Calculated properties

Compound, Symmetry, Case, Functional, Remark, Result
C16H12N2O8PtS4, "P-1, No. 2", at 8 GPa, r2SCAN+D3(BJ), -, calculated energy gap 1.11 eV
Mg2Cd3STe4, "Cm, No. 8", -, DFT-HSE06, -, bulk modulus K 41 GPa
InAlLa2O6, "R-3, No. 148", -, SevenNet-0 (machine-learned potential), without LO-TO splitting, highest Γ-point phonon frequency 668 cm^-1
PtCdF6, "P-31c, No. 163", on the lattice of ZnPtF6, DFT-r2SCAN, -, electron effective mass m* 1.92 mₑ
MnMg7O8, "P4/mmm, No. 123", -1% uniaxial strain along [110], rigid-ion Morse (force field), -, V/N 9.7 A^3/atom
PdMoTe4, "P2_1/c, No. 14", -, DFT-PBEsol, -, V/N 23.5 A^3/atom
niobium, -, +5.4% shear strain between [110] and [001], DFT (LDA), -, N(E) within ~0.2 eV of EF 1.465 states/eV per atom; average electron speed at the Fermi level 5.744 10⁵ m/s
Bi8AuPt3, "R-3, No. 148", on the lattice of Pt3AuSb8, DFT-r2SCAN, -, calculated energy gap 0.00 eV